{"formula": "Pd2AuIn", "sg": "P4/mmm", "xc": "HISS", "elastic modulus C33 [GPa]": 200.6, "elastic modulus C44 [GPa]": 76.09, "ν_H": 0.334, "aggregate compressional wave velocity V_P [km/s]": 4.122, "transverse wave speed c_T in a polycrystalline solid [km/s]": 2.060, "Debye temperature from elastic constants [K]": 270.0}